First-principles data

formula; space group; case; method; remark; result
Hf3 S4 Te2; #156; neutral Hf vacancy (V_Hf) (site 3 of 3), 36-atom cell; rev-vdW-DF2; doubtful: the cell, or its vacuum, may be too small for this result; near-Fermi-level density of states (DOS, window half-width ≈ 0.4 eV) 0.216 states/eV per atom
Ga1 Mn4 Ta1; #216; neutral Ga vacancy (V_Ga), 24-atom cell; HSE06; -; "near-Fermi-level density of states (DOS, window half-width ≈ 0.4 eV) 0.457 states/eV per atom; spin polarisation of the electronic states near the Fermi level -24.77 %; total magnetic moment per cell 51.54 μ_B; maximum atom-resolved spin moment 3.593 μ_B"
elemental rhodium; -; Ni on a lattice site (Ni_Rh), 1 in 27; PBEsol; -; near-Fermi-level density of states (DOS, window half-width ≈ 0.4 eV) 1.416 states/eV per atom
Al2 C2 Hf3 V1; #156; neutral vanadium vacancy (Vac_V), 32-atom cell; PBEsol; -; near-Fermi-level density of states (DOS, window half-width ≈ 0.4 eV) 0.426 states/eV per atom
Cd1 Se12 Ta5; #143; close pair; rVV10; -; near-Fermi-level density of states (DOS, window half-width ≈ 0.4 eV) 0.645 states/eV per atom
Au3 Ni1; #123; Cu atom occupying an Au lattice site (Cu_Au) (next to 12 Au), 1 in 24; r2SCAN; -; near-Fermi-level density of states (DOS, window half-width ≈ 0.4 eV) 0.853 states/eV per atom
CrRu5Si4; P4/mmm; neutral Ru vacancy (site 3 of 3), 40-atom cell; PBEsol; "not the ground state; doubtful: the cells may differ in a second way, such as a distortion that only some of them made, so their differences needn't come from the stated change"; "near-Fermi-level density of states (DOS, window half-width ≈ 0.4 eV) 0.418 states/eV per atom; total magnetic moment per cell 0.000 μ_B; maximum atom-resolved spin moment 0.000 μ_B"
NpOSe; P4/nmm; neutral Np vacancy, 24-atom cell; PBEsol; doubtful; "near-Fermi-level density of states (DOS, window half-width ≈ 0.4 eV) 1.502 states/eV per atom; spin polarisation of the electronic states near the Fermi level 89.83 %"
niobium(II) oxide; #221; H atom occupying an O lattice site (H_O), 1 in 12; EV93; -; near-Fermi-level density of states (DOS, window half-width ≈ 0.4 eV) 0.376 states/eV per atom
G-phase MnAl12; -; Cr atom occupying a Mn lattice site (Cr_Mn), 1 in 4; LDA; -; near-Fermi-level density of states (DOS, window half-width ≈ 0.4 eV) 0.321 states/eV per atom
Ge1 Ni1 W1; #62; -; r2SCAN; -; near-Fermi-level density of states (DOS, window half-width ≈ 0.4 eV) 0.432 states/eV per atom
zirconium(I) chloride; -; neutral Cl-on-Zr antisite defect (Cl_Zr) in a sheet, 36-atom cell; vdW-DF2; -; near-Fermi-level density of states (DOS, window half-width ≈ 0.4 eV) 0.494 states/eV per atom
Cr3Si-type Mo3Sn; -; Bi atom occupying a Sn lattice site (Bi_Sn), 1 in 8; HISS; -; near-Fermi-level density of states (DOS, window half-width ≈ 0.4 eV) 0.435 states/eV per atom
B2 VRu; -; Si atom occupying a vanadium lattice site (Si_V), 1 in 16; HSE06; -; near-Fermi-level density of states (DOS, window half-width ≈ 0.4 eV) 0.932 states/eV per atom
Ag6 Al1 In1; #148; -; r2SCAN; -; near-Fermi-level density of states (DOS, window half-width ≈ 0.4 eV) 0.262 states/eV per atom
H1 Li1 Pd1; #123; neutral H vacancy (V_H), 48-atom cell; r2SCAN; -; near-Fermi-level density of states (DOS, window half-width ≈ 0.4 eV) 0.131 states/eV per atom